When monoclinic Cs4IrS4 (space group C2/m) is calculated with vdW-DF-cx (remark: not the ground state; doubtful: it includes the strain energy of another functional's geometry), the heat of formation is -1.03 eV/atom. We ran DFT (LDA) on Fe2Co9Pd (space group P3m1) (+2% uniaxial strain along [0001]) and found that its calculated band-gap energy is 0.00 eV. We ran hybrid DFT (HSE06) on KAlSe2 (space group I4/mcm) (-1.2% biaxial strain in the (001) plane) and found that its lattice parameter a is 8.023 Å, its c is 6.451 Å, its ρ is 3.584 g/cm³, its nearest-neighbor distance averaged over all atoms is 2.616 Å, its shortest K–X distance (X in the first shell) is 3.225 Å and its maximum distance from K to its first-shell neighbors is 3.425 Å. We ran r²SCANh on triclinic Cl3CuFeI (space group P1) (remark: not the ground state) and found that its calculated band-gap energy is 1.42 eV.